We ran DFT-r2SCAN on SrMgAu₂Zn₂ [No. 164] and found that its real dielectric function ε1(633 nm) is -8.5 and its optical dielectric constant (imaginary part, 633 nm) is 13.
We ran DFT-r2SCAN on Ba₃Zn₃Bi [No. 176] and found that its real dielectric function ε1(633 nm) is 2.1 and its optical dielectric constant (imaginary part, 633 nm) is 13.
When SmNiGa [No. 62] is calculated with DFT-r2SCAN, the real dielectric function ε1(633 nm) is -0.69 and the optical dielectric constant (imaginary part, 633 nm) is 22.
We ran r2SCAN+rVV10 on LaYSe2 [R3m] and found that its real dielectric function ε1(633 nm) is -2.3 and its optical dielectric constant (imaginary part, 633 nm) is 4.1.
When MgIn [No. 8] is calculated with DFT-r2SCAN, the real dielectric function ε1(633 nm) is -38 and the optical dielectric constant (imaginary part, 633 nm) is 17.
We ran DFT-r2SCAN on Sr₄Au₉Al₁₃ [No. 187] and found that its real dielectric function ε1(633 nm) is -9.7 and its optical dielectric constant (imaginary part, 633 nm) is 13.
When SrNi₂Rh [No. 160] is calculated with DFT-r2SCAN, the real dielectric function ε1(633 nm) is -4.6 and the optical dielectric constant (imaginary part, 633 nm) is 14.
When Pd₃Au₇ [No. 12] is calculated with DFT-r2SCAN, the real dielectric function ε1(633 nm) is -7.0 and the optical dielectric constant (imaginary part, 633 nm) is 15.
When Mg₂TaPd₉ [No. 123] is calculated with DFT-r2SCAN, the real dielectric function ε1(633 nm) is -1.5 and the optical dielectric constant (imaginary part, 633 nm) is 39.
We ran DFT-r2SCAN on Mg₃Ga₂ [No. 127] and found that its real dielectric function ε1(633 nm) is -26 and its optical dielectric constant (imaginary part, 633 nm) is 27.
We ran DFT-r2SCAN on Ba₂CaPd₄In₃ [No. 115] and found that its real dielectric function ε1(633 nm) is -8.0 and its optical dielectric constant (imaginary part, 633 nm) is 11.
When SrMg₄AgIn₂ [No. 166] is calculated with DFT-r2SCAN, the real dielectric function ε1(633 nm) is -15 and the optical dielectric constant (imaginary part, 633 nm) is 35.